DFT results

1. triclinic SrCu2Sn2 (#2): DFT-r2SCAN V/N 22.4 Å³/atom
2. CaPS3 (R-3), sheet, 1 layer: r2SCAN+D4 VBM depth below vacuum 7.13 eV
3. trigonal SrSn2Te3 (11-20) (#164), 4.5 Å film: DFT-r2SCAN VBM depth below vacuum 4.85 eV
4. monoclinic Zr2MoN3 (#12): DFT-r2SCAN cell length a 12.34 Å, b-axis length 3.069 Å, unit cell dimension c 7.663 Å, mass density 7.865 g/cm3, average nearest-neighbor distance 2.216 Å, β (conventional cell) 111.2 °